DFT results

the study of a defect in HSE06 (with r2SCAN's lattice and size correction) gives In on Zn's site in SrLaZnTaO6 in Pc a In's donor level below the conduction-band bottom, by HSE06 of 0.71 eV, a defect's acceptor level by HSE06, above the valence-band top of 4.97 eV and a defect's deepest level by HSE06, from the nearer band edge of 0.71 eV.